DFT results

Fe4RuSi7 [I4/mmm], intermediate pair configuration | r2SCAN | density of states within about 0.4 eV of the Fermi level 0.490 states/eV per atom | spin polarisation near the Fermi level -7.85 % | net spin moment of the cell 3.617 μB | largest spin moment on one atom 0.803 μB | interaction energy of the pair (negative for attraction) 1.173 eV
beta-WP2, Fe replacing W (Fe_W), 1 out of 12 | PBEsol | density of states within about 0.4 eV of the Fermi level 0.224 states/eV per atom | spin polarisation near the Fermi level -0.40 % | net spin moment of the cell 0.762 μB | largest spin moment on one atom 0.735 μB
GaS [R-3m], Hg replacing Ga (Hg_Ga), 1 out of 14 | r2SCAN+rVV10 (remark: doubtful: it includes the strain energy of another functional's geometry) | substitution energy 1.91 eV
Zr2NbAg, (110) film, about 7 Å thick, with Li for the outermost Ag | HSE12s | density of states within about 0.2 eV of the Fermi level 1.190 states/eV per atom
SrPdAgSi2(100) [I-4m2], film thickness 8.7 Å | vdW-DF3-opt2 | theoretical band gap 0.00 eV
InGa4Al3P8 [Pm], Ge replacing Ga (Ge_Ga) (site 3 of 3), 1 out of 8 | r2SCAN | substitution energy 1.84 eV
wurtzite-derived BeSiN2, Pt replacing Be (Pt_Be), 1 out of 8 | HSE06 | substitution energy 7.61 eV
perovskite Ti3AlC, As replacing Al (As_Al), 14.3% As doping | r2SCAN | density of states within about 0.4 eV of the Fermi level 0.731 states/eV per atom
half-Heusler TiPtGe [F-43m], Cr substituting for Ti, 12.5% Cr | RS-DDH | theoretical widest gap near the Fermi level 0.555 eV | theoretical gap between filled and empty levels 0.555 eV | net spin moment of the cell 2 μB | largest spin moment on one atom 3.030 μB
Ru3IrCo3 [P3m1], Fe replacing Co (Fe_Co) (site 6 of 6), 5.56% Fe doping | r2SCAN | lattice constant a 2.660 Å | lattice constant c 28.94 Å | mean distance from the doped site to its 12 nearest neighbours 2.603 Å | change in volume per atom 0.286 %
MoW7N8 [Imm2] | r2SCAN | mean distance from W to its 6 nearest neighbours 2.190 Å
ScPd2Ni [P4/mmm], neutral Pd-on-Sc antisite, 32-atom cell | PBEsol | density of states within about 0.4 eV of the Fermi level 0.985 states/eV per atom | spin polarisation near the Fermi level -19.31 % | largest spin moment on one atom 0.318 μB
Ta2Se3(010) [P21/m], film thickness 6.7 Å | PET-OMat-S (machine-learned potential) | surface energy 0.73 J/m²
Sr3NiAl3Ge2 [P-62m], Sn replacing Al (Sn_Al), 16.7% Sn doping | PBEsol+DMFT | largest lasting moment of a d shell in the paramagnet 0.050 μB | largest instantaneous moment of a d shell 0.976 μB
rocksalt HfN, Li replacing Hf (Li_Hf), 6.25% Li doping | PBEsol | density of states within about 0.4 eV of the Fermi level 0.281 states/eV per atom
Ag2Cr2O7 [P-1], W replacing Cr (W_Cr) (site 1 of 2), 1 out of 8 | BLYP (remark: doubtful: it includes the strain energy of another functional's geometry) | substitution energy -1.24 eV